DFT results

Within r2SCAN+rVV10, Ba2CuAuSb2 (space group P-6m2, hexagonal) is found to have a number of 5s electrons per antimony atom in filled states of 1.7, a band center ε_5s − E_F of occupied Sb states of -9.73 eV, a number of 5p electrons per antimony atom in filled states of 4.5 and a band center ε_5p − E_F of occupied Sb states of -2.73 eV.